First-principles data

DFT-r2SCAN predicts that a (1 1 0)-oriented surface of Co3Si (cobalt silicide) (Cmcm, no. 63) (thickness t = 14.2 Å) has an electron work function of 4.37 eV.